formula	symmetry	system	theory	result	lab value
TiGaB	P-6m2	-	optB88-vdW	density of states within about 0.2 eV of the Fermi level 0.174 states/eV per atom; mean Fermi velocity 2.897 10⁵ m/s	-
MgSiO3 (magnesium metasilicate)	R32, no. 155	at 8 GPa	r²SCAN	calculated band gap 6.51 eV	MgSiO3 (enstatite, Pbca) at ambient pressure: band gap = 8.8 eV (300 K, normal-incidence specular reflectance)